Calculations on double perovskite tricalcium tellurate(010) surface (terminated by O over O and CaO, from the bulk band edges) with DFT (r2SCAN) yield an electron affinity of 2.6 eV.
With DFT (r2SCAN), we obtain for CuLaBaO3(130) surface [#63] (terminated by O over CuO2, from the bulk band edges) an electron affinity of 1.2 eV.
Calculations on a (331) slab of vacancy-ordered double perovskite rubidium hexabromotitanate(IV) (terminated by 2 Br (out of RbBr3) over RbBr (out of RbBr3) and Ti, from the bulk band edges) with hybrid DFT (HSE06) yield an electron affinity of 4.5 eV.
Calculations on tetragonal Pb2CsCl5(101) surface [#140] (terminated by a half layer of Cl over Cl and Pb, from the bulk band edges) with r²SCAN+rVV10 yield an electron affinity of 2.8 eV.
With hybrid DFT (HSE06), we obtain for LaYAs2O8(112) surface [#82] (terminated by O over 2 O, from the bulk band edges) an electron affinity of 2.4 eV.
With hybrid DFT (HSE06), we obtain for Gd2S3-type yttrium sesquioxide(100) surface (terminated by O over 2 O, from the bulk band edges) an electron affinity of 2.8 eV. In experiments on Y2O3 (Ia-3), the electron affinity is 1.84 eV.
With DFT (r2SCAN), we obtain for CaMgAsO4F(100) surface [#15] (terminated by O over O and CaMgAsF, from the bulk band edges) an electron affinity of 2.7 eV.
Calculations on V2Sr2BaO8(01-15) surface [#166] (terminated by 3 O over O, from the bulk band edges) with DFT (r2SCAN) yield an electron affinity of 2.8 eV.
Calculations on AlGa3Sb4(210) surface [#215] (terminated by a half layer of Ga over a half layer of Sb, Ga (out of GaAl) and 2 Sb, from the bulk band edges) with hybrid DFT (HSE06) yield an electron affinity of 3.5 eV.
Calculations on the (100) surface of α-MnSe [Fm-3m] (ending in MnSe over MnSe, from the bulk band edges) with DFT (r2SCAN) yield an electron affinity of 3.3 eV.
Calculations on kesterite SnBeCu2Se4(103) surface (terminated by Sn over Se, from the bulk band edges) with DFT (r2SCAN) yield an electron affinity of 4.5 eV.
Calculations on a (001) slab of vanadium oxymonochloride (VOCl) [#59] (terminated by Cl over V, from the bulk band edges) with r²SCAN+U+rVV10 yield an electron affinity of 5.1 eV.
Calculations on NiSi64(100) surface [#215] (terminated by 8 Si over NiSi8, from the bulk band edges) with DFT (r2SCAN) yield an electron affinity of 4.3 eV.
Calculations on FeCuAg2F7(11-1) surface [#15] (terminated by F over F and F, from the bulk band edges) with r²SCAN+U yield an electron affinity of 5.9 eV.
With hybrid DFT (HSE06), we obtain for the (10-12) surface of hexagonal SrNiO3 [P63/mmc] (ending in 2 O over SrO, from the bulk band edges) an electron affinity of 4.4 eV.
With hybrid DFT (HSE06), we obtain for Bi3SbS6(10-2) surface [#11] (terminated by S over SbS, from the bulk band edges) an electron affinity of 4.5 eV.